According to HSE06, a (001)-oriented surface of pyrite LiO2 (9.6 Å film) has a calculated electronic band gap of 1.8 eV. At the r2SCAN level, UPAs (P4/nmm) shows a calculated electronic band gap of 0.0 eV. According to PBEsol, a (100)-oriented surface of BaCo2Ge2 (I4/mmm) (7.9 Å film) has a calculated electronic band gap of 0.0 eV. At the HSE06 level, a (10-10)-oriented surface of Ca2PbBr6 (P-31m) (18.9 Å film) shows a calculated electronic band gap of 4.6 eV. According to r2SCAN, Ni7LiCu4 (Pmm2) has a calculated electronic band gap of 0.0 eV. At the HSE06 level, a (100)-oriented surface of CaRhBi (Pnma) (10.9 Å film) shows a calculated electronic band gap of 0.0 eV. According to BEEF-vdW, Zr2TaGe2 (P4/mbm) has a calculated electronic band gap of 0.0 eV. At the mBEEF level, Mg3Pd2Ag3 (P-62m) shows a calculated electronic band gap of 0.0 eV.